With r²SCAN, we obtain for LaNiCoSn2 [P4/nmm] a D_calc of 8.024 g/cm^3, an average nearest-neighbour interatomic distance of 2.704 Å, a lattice constant a of 4.496 Å, a c of 10.11 Å and an average of the 4 shortest interatomic distances from the Co site of 2.564 Å.